Computed values

| Formula | Case | Method | Remark | Result |
|---|---|---|---|---|
| a single Mn adatom on Mo(110) under 3% of biaxial tension | - | transition-state theory on PBEsol with r²SCAN+rVV10's prefactor | not checked against measurements | hopping rate per path in the easiest direction at 25 °C 1.4e+07 s⁻¹; hopping rate per path in the easiest direction at 100 °C 1.5e+08 s⁻¹; hopping rate per path in the easiest direction at 250 °C 2.4e+09 s⁻¹; hopping rate per path in the easiest direction at 400 °C 1.1e+10 s⁻¹ |
| a Si vacancy near the interface of Si3N4 on Si(001) | 5.4 Å into the Si from interface 1, at a site bonded to 4 Si | TASK | one site in one model; shallow levels aren't counted | stable charge state at the Si VBM 0.00 e; stable charge q with the Fermi energy at the bottom of the Si conduction band -2 e |
| Mg/1H-WSe₂ free-standing monolayer with two adjacent top-face Se monovacancies (one Mg atom) | where it lands from above | r²SCAN+rVV10 | this method missed its lab check | z − z_mid, with z_mid the mid-plane of the sheet 2.03 angstrom |
| amorphous phase of In-Ga-Zn-O with 3:2:1 cation stoichiometry | Ga atom (bonded to 4 O at 1.84 to 1.93 Å), defect-free, quenched sample 8 | r²SCAN with semicore states | such values missed their lab check; a learned potential made the glass | ⁷¹Ga NMR quadrupolar coupling parameter C_Q 9.3 MHz |
| initially adsorbate-free Si(111)-(2×2) with adatoms and rest atoms, bearing 3.9 adsorbed HCl per nm² | 1.53 nm² cell | r²SCAN+rVV10 | a rebuilt layer, which a real surface needn't reach; this method missed its lab check on level shifts | modification-induced vacuum level shift, measured against the potential deep inside the slab 0.32 eV |
| amorphous phase of In-Ga-Zn-O with 1:1:2 cation stoichiometry | Zn atom (bonded to 4 O; 2.92 Å from the defect) at interstitial H (charge -1; as a hydroxyl; nearest metals Zn at 2.4 Å, Zn at 2.5 Å, Zn at 2.5 Å, Ga at 2.5 Å and Zn at 2.9 Å) | HSE06 on r²SCAN geometries | such values missed their lab check; a learned potential made the glass; it may ionize in a larger cell; metals trap two of the electrons, and in HSE06 such forms are almost never as stable as charge +1 | C_Q(⁶⁷Zn) -8.6 MHz |
| interstitial C near the interface of Al2O3 on 4H-SiC(0001) | 4.0 Å into the amorphous Al2O3 from interface 2, the C face, (000-1), of 4H-SiC against Al2O3, bonded to 1 Al + 2 O at charge +2, bonded to 5 Al at charge -4 | HISS | one site in one model; a metastable level in HSE06; not converged with the cell's size; the same calculation in HSE06 missed its lab check | (+2/+1) charge transition level above the VBM of 4H-SiC 1.42 eV |
| the reaction IrCl(CO)3* → IrCl(CO)2* + CO* on Ir(111) precovered with 7.8 O per nm² | 1.03 nm² cell | harmonic transition-state theory on rev-vdW-DF2 | this method missed its lab check on clean surfaces' barriers; the layer rearranges into a higher form than its reference, and a lower one may exist; may be too fast, as any rise to the separated fragments isn't counted | base-10 logarithm of the forward reaction rate constant in s⁻¹ at 200 °C 8.6; base-10 logarithm of the forward reaction rate constant in s⁻¹ at 300 °C 9.3; base-10 logarithm of the forward reaction rate constant in s⁻¹ at 400 °C 9.8; log10 of the unblocked reaction probability per gas-surface encounter at 300 °C (no blocking by the layer) 0.0 |